Computed values

We ran revTPSS on KAgCO3 (#54) (remark: doubtful: it includes the strain energy of another functional's geometry) and found that its ΔHf is -1.26 eV per atom. When CrMnFeNi5 (#71) is calculated with TM (remark: doubtful: it includes the strain energy of another functional's geometry), the ΔHf is -0.06 eV per atom. We ran r2SCAN on Pb4Sn4S2Te5Se (#10) and found that its ΔHf is -0.43 eV per atom. We ran OFR2 on Ti2NbIn (#225) (remark: doubtful: it includes the strain energy of another functional's geometry) and found that its ΔHf is -0.14 eV per atom. When Mg2TaN3 (C2/c) is calculated with SevenNet-0 (machine-learned potential), the ΔHf is -1.16 eV per atom. We ran PET-MAD-S 1.6 (machine-learned potential) on Sr4PSbCl2 (#10) and found that its ΔHf is -1.88 eV per atom. We ran PET-OMat-S (machine-learned potential) on L12 Fe3Ni (Pm-3m) and found that its ΔHf is 0.05 eV per atom. We ran HSE06 on Ti2Ru3Ga (#164) (remark: doubtful: it includes the strain energy of another functional's geometry) and found that its ΔHf is -0.92 eV per atom. We ran r2SCAN on Zr4AsSe3S2 (C2/m) and found that its ΔHf is -1.59 eV per atom. When HfPd6Zn5 (Cmmm) is calculated with vdW-DF3-opt1 (remark: doubtful: it includes the strain energy of another functional's geometry), the ΔHf is -0.61 eV per atom. We ran PET-OMat-S (machine-learned potential) on BeCdSe2 (#122) and found that its ΔHf is -0.68 eV per atom. When MgZn3SSe3 (#156) is calculated with PET-MAD-S 1.6 (machine-learned potential), the ΔHf is -1.03 eV per atom. We ran HSE06 on ordered CoGe0.2Si0.8 (#83) (remark: doubtful: it includes the strain energy of another functional's geometry) and found that its ΔHf is -0.05 eV per atom. When AgSn4Se5 (#87) is calculated with r²SCAN+D3(BJ)+SOC (remark: doubtful: it includes the strain energy of another functional's geometry), the ΔHf is -0.38 eV per atom. We ran rev-vdW-DF2 on Cs2TaBr6 (#225) (remark: doubtful: it includes the strain energy of another functional's geometry) and found that its ΔHf is -1.64 eV per atom. We ran r²SCAN+rVV10 on Sr3Au4Al2 (#12) (remark: doubtful: it includes the strain energy of another functional's geometry) and found that its ΔHf is -0.70 eV per atom. We ran PBEsol on CdInGaSiAs4 (#82) and found that its ΔHf is -0.17 eV per atom. We ran r2SCAN on Sb2Si2O7 (#12) and found that its ΔHf is -2.20 eV per atom. We ran LDA on Ta5Mn (#65) (remark: doubtful: it includes the strain energy of another functional's geometry) and found that its ΔHf is 0.01 eV per atom. When Cu4Ge2S2Te3Se (#1) is calculated with PET-OMat-S (machine-learned potential), the ΔHf is -0.17 eV per atom. When MgPb2Sn2Se5 (#44) is calculated with PET-OMat-S (machine-learned potential), the ΔHf is -0.62 eV per atom. When gamma-WO3 is calculated with LDA (remark: doubtful: it includes the strain energy of another functional's geometry), the ΔHf is -2.62 eV per atom. As measured, it has a formation enthalpy of -200.8 kcal/mol (yellow, 298 K). When Ca4Pt3 (#166) is calculated with OFR2 (remark: doubtful: it includes the strain energy of another functional's geometry), the ΔHf is -0.81 eV per atom. We ran r2SCAN on Ta2Mo4C5 (P1) and found that its ΔHf is -0.28 eV per atom. We ran PET-OMAD-S (machine-learned potential) on HfNb2Pd15Si3 (#65) and found that its ΔHf is -0.66 eV per atom. We ran PET-OMAD-S (machine-learned potential) on In4Ga4N7As (#6) and found that its ΔHf is -0.12 eV per atom. We ran r2SCAN on TiMn4Te4 (#87) (remark: doubtful: it includes the strain energy of another functional's geometry) and found that its ΔHf is -0.29 eV per atom. We ran HSE06 on ordered BaMg0.75Cd0.25 (#229) and found that its ΔHf is -0.13 eV per atom. We ran SCAN on RbHgSbSe3 (#14) (remark: doubtful: it includes the strain energy of another functional's geometry) and found that its ΔHf is -0.59 eV per atom. We ran vdW-DF2 on W2Co3Pt4 (C2/m) (remark: doubtful: it includes the strain energy of another functional's geometry) and found that its ΔHf is 0.02 eV per atom. When SnSO (#198) is calculated with PBEsol, the ΔHf is -0.89 eV per atom. We ran r²SCAN+rVV10 on a two-dimensional crystal of ordered InSe0.5S0.5 (#44) (thickness 1 layer) (remark: doubtful: it includes the strain energy of another functional's geometry) and found that its ΔHf is -0.64 eV per atom.